Formula, Case, Theory, Remark, Isotropic hyperfine constant A_iso of ¹¹⁵In [MHz], Smallest-magnitude principal value of the ¹¹⁵In hyperfine tensor [MHz], Intermediate-magnitude principal value of the ¹¹⁵In hyperfine tensor [MHz], Strongest principal hyperfine coupling to the indium-115 nucleus [MHz]
"a-InGaZnO₄ (low density, 4.75 g/cc)", "In atom (neighbours O at 2.07, 2.15 and 2.23 Å; nearest metal Zn at 3.19 Å; 2.91 Å from the defect) with the most spin in its sphere at an O vacancy holding one H (charge 0; as H on metal; the missing O was bonded to 2 In, 1 Ga and 1 Zn; nearest metals Zn at 2.0 Å, Ga at 2.2 Å, In at 2.6 Å, In at 2.9 Å and Ga at 3.2 Å)", HSE06 on r2SCAN geometries, not checked against measurements; a learned potential made the glass; this method's Ga and In couplings were 30 to 70% too small in two measured radicals; the isotropic part lacks core polarization; this form is never the stable one in HSE06, 7246, 7153, 7157, 7428